RPBE ΔSCF on r²SCAN+rVV10 geometries run on bare Ru(0001), surface Ru atom (bonded to 9 Ru, and to Cl of the adsorbate; level with the adsorbate-free surface's top heavy atom; one of 3 alike) beside the adsorbed product of the step HfCl4 → HfCl3* + Cl*, coverage 0.99 per nm² (remark: its lab check passed, but had no case like this; the product may have lower forms) finished: Fermi-referenced Ru 3d5/2 XPS binding energy calibrated to a single measured peak = 279.75 eV, Ru 3d5/2 chemical shift referenced to the substrate's own Ru 3d5/2 line = -0.24 eV
PBEsol ΔSCF on r²SCAN+rVV10 geometries run on O(2×1)/Mo(110) with threefold-hollow adsorption at θ_O = 0.5, Ru atom (bonded to 7 C) of intact adsorbed tricarbonyl(1,3-cyclohexadiene)ruthenium, coverage 0.89 per nm² (remark: its lab check passed, but had no case like this; its calibration, in a metal, may not carry over; at best metastable, as a reacted form is lower; less sure for a transition metal in a compound) finished: Fermi-referenced Ru 3d5/2 XPS binding energy calibrated to a single measured peak = 280.60 eV
RPBE ΔSCF on r²SCAN+rVV10 geometries run on clean RuAl(110) surface, surface Ru atom (bonded to 6 Al and 4 Ru, and to Cl of the adsorbate; 0.1 Å above the adsorbate-free surface's top heavy atom; one of 2 alike) beside intact adsorbed SiCl4, coverage 1.00 per nm² (remark: its lab check passed, but had no case like this; its calibration, in a metal, may not carry over; at best metastable, as a reacted form is lower) finished: Fermi-referenced Ru 3d5/2 XPS binding energy calibrated to a single measured peak = 278.69 eV
r²SCAN ΔSCF on r²SCAN+rVV10 geometries run on gaseous (benzene)(1,3-cyclohexadiene)ruthenium (Ru(C6H6)(chd)), Ru atom (bonded to 10 C), isolated molecule (remark: its lab check passed, but lacked some of these elements; its calibration, in a metal, may not carry over; less sure for a transition metal in a compound) finished: Ru 3d5/2 binding energy (referenced to the vacuum level, calibrated to one measured line) = 285.35 eV
r²SCAN ΔSCF on r²SCAN+rVV10 geometries run on Ir(111), with a quarter layer of O in fcc hollows (2×2), Ru atom (bonded to H and 10 C) of intact adsorbed Ru(EtCp)2, coverage 0.98 per nm² (remark: its lab check passed, but had no case like this; partly dissociated, with a bond stretched by over 18%; its calibration, in a metal, may not carry over; less sure for a transition metal in a compound) finished: Fermi-referenced Ru 3d5/2 XPS binding energy calibrated to a single measured peak = 280.69 eV
HSE06 ΔSCF on r²SCAN+rVV10 geometries run on OH-terminated amorphous SiO2 (4.1 OH nm⁻²), Ru atom (in a molecule with no bond to the surface; bonded to 8 C) of intact adsorbed RuCpEt(CO)2, coverage 0.69 per nm² (remark: its lab check passed, but had no case like this; one small patch, and a learned potential made the glass; the surface is metastable, as it has a lower form; its calibration, in a metal, may not carry over; less sure for a transition metal in a compound) finished: Ru 3d5/2 binding energy (referenced to the vacuum level of the adsorbate-free surface, calibrated to one measured line) = 286.78 eV